1. AB-type thermal ALD of Ru on Ru(0001) (A = CpRu(CO)2Me, B = O$_2$), doses: 10 Pa for 2 s then 100 Pa for 10 s, with 5 s purges: a mean-field microkinetic model on RPBE//rev-vdW-DF2 (worse than guessing on published processes) (remark: this model missed its lab check; the model has no sink for the precursor's carbon, so any that stays limits growth; self-limited growth) net Ru atom uptake per ALD cycle at 300 °C 1.1 atoms/nm²
2. thermal ALD of RuSi on Ru/Si-terminated CsCl-type RuSi(110) from Ru(chd)(CO)3, then SiHCl3, then H2, doses: 10 Pa for 2 s then 100 Pa for 10 s then 100 Pa for 10 s, with 5 s purges, chd: 1,3-cyclohexadiene: a mean-field microkinetic model on r2SCAN+rVV10//rev-vdW-DF2 (worse than guessing on published processes) (remark: this model missed its lab check; growth from the precursor alone may be false; the model has no sink for the precursor's carbon, so any that stays limits growth; some by-products' volatility is assumed; no growth of RuSi, with solid SiO2 favoured; that may be false, as this functional puts deposition too far uphill; not yet steady) net Ru atom uptake per ALD cycle at 100 °C 0.0061 atoms/nm², net Si atom uptake per ALD cycle at 100 °C 0.0071 atoms/nm²